Computed values

With DFT-r2SCAN, we obtain for Ni3Ge4 [C2/m] a superconducting temperature at other mu star (0.10) of 0.78 K and a superconducting temperature at other mu star (0.16) of 0.12 K.

With DFT-r2SCAN, we obtain for WRu3 [P-6m2] a superconducting temperature at other mu star (0.10) of 10 K and a superconducting temperature at other mu star (0.16) of 6.1 K.

Calculations on Nb4NiSi [P4/mcc] with DFT-r2SCAN yield a superconducting temperature at other mu star (0.10) of 5.5 K and a superconducting temperature at other mu star (0.16) of 2.6 K.

Calculations on blue gold (AuIn2) with DFT-r2SCAN yield a superconducting temperature at other mu star (0.10) of 0.38 K and a superconducting temperature at other mu star (0.16) of 0.00 K.